First-principles data

Compound; Symmetry; Case; Functional; Remark; Result
orthorhombic EuH2 (001); Pnma, No. 62; 10.4 Å film; BEEF-vdW; -; magnetization M 2.33 Bohr magnetons per atom
tetragonal TaW2Mo (110); P4mm, No. 99; 4.5 Å film; PET-OMat-S (machine-learned potential); -; surface energy γ 2.86 J m⁻²
orthorhombic PbO2; Pnma, No. 62; oxygen-site sulfur (4-fold site), 6.25% S; HSE06; doubtful: the average over energy may be far from the value at the Fermi level itself, and can even change the other way; DOS within ~0.4 eV of E_F 0.096 states/eV per atom
Pd8AuSn2; Immm; -; r2SCAN; -; DOS within ~0.4 eV of E_F 0.397 states/eV per atom
trigonal Cd6S2Se3Te; P31m, No. 157; -; HSE06; -; enthalpy of formation -0.74 eV atom⁻¹
Sr3Pd2Ge4; C2/m; -; r2SCAN; -; DOS within ~0.2 eV of E_F 0.389 states/eV per atom
tetragonal Co2NiCu2 (110); I4mm, No. 107; 6.9 Å film; HISS; doubtful: it includes the strain energy of another functional's geometry; surface energy γ 1.14 J m⁻²
orthorhombic Fe2Co3PtNi2; Cmmm, No. 65; -; vdW-DF-cx; -; "DOS within ~0.4 eV of E_F 0.936 states/eV per atom; spin polarization near the Fermi level -46.47 %; largest single-site spin moment (m_max) 2.802 μ_B"
MgZnGa6; P4/mmm; -; r2SCAN; -; DOS within ~0.4 eV of E_F 0.351 states/eV per atom
Ruddlesden-Popper Ba2ZrO4; I4/mmm, No. 139; -; HSE12; -; "theoretical max. energy gap near E_F 5.090 eV; theoretical gap between the highest occupied and lowest unoccupied levels 5.090 eV"
rock-salt NbC; Fm-3m; -; PBEsol; -; DOS within ~0.4 eV of E_F 0.357 states/eV per atom
monoclinic MgZn2HgSe2Te2; Pm, No. 6; -; PBEsol; -; cell volume per atom 27.7 A^3/atom